DFT results

formula; symmetry; system; theory; remark; result
β-Si3N4; P63/m, #176; Ti_Si-Vac_N associate, on the N site with 3 Si neighbours at a mean 1.74 Å, net spin 1 μB at charge -2 and 2 μB at charge -3; HISS; "the spin is unsure; such barriers missed their lab check, and real ones can be far lower"; "classical capture barrier from the configuration-coordinate curves (electron capture at charge -2) 0.01 eV; Marcus capture barrier (electron capture at charge -2) 0.01 eV"
3C-SiC; F-43m, #216; Rh_Si, net spin 1 μB at charge 0 and 2 μB at charge -1; hybrid DFT (HSE06); "the carrier changes its orbital on the way; such barriers missed their lab check, and real ones can be far lower"; "classical capture barrier from the configuration-coordinate curves (electron capture at charge 0) 0.05 eV; Marcus capture barrier (electron capture at charge 0) 0.05 eV"